Within DFT (PBEsol), a nanosheet of hafnium(IV) sulfide (HfS₂) is found to have a mean in-plane stiffness (2D Young's modulus) of 80.19 N/m.